1. NbMo2In9 (space group Fmmm): PET-OMat-S (machine-learned potential) formation energy 0.2 eV atom⁻¹
2. ZnNiCo2N (space group P4/mmm, #123): r2SCAN meta-GGA formation energy -0.1 eV atom⁻¹